Simulation summary

Within RPA@r2SCAN, SnS in P63mc (remark: doubtful: it includes the strain energy of another functional's geometry) is found to have a total-energy difference E − E_Imm2 of 184.4 meV per atom.
Within PBEsol+SOC, MoNb in Cmmm, no. 65 (remark: doubtful: it includes the strain energy of another functional's geometry) is found to have a total-energy difference E − E_Imm2 of 15.60 meV per atom.
Within BLYP, AlAgY in P-6m2, no. 187 (remark: doubtful: it includes the strain energy of another functional's geometry) is found to have a total-energy difference E − E_Imm2 of 14.12 meV per atom.